Y₂PtAl (1 1 0) surface in P4/mmm, film thickness 5.0 Å / HSE / calculated band gap: 0.00 eV
MgMnZn₆ (0 1 0) surface in Amm2, film thickness 4.1 Å / r²SCAN / electronic density of states near the Fermi level (within about 0.2 eV): 0.407 states/eV per atom / largest on-site spin moment: 3.808 μ_B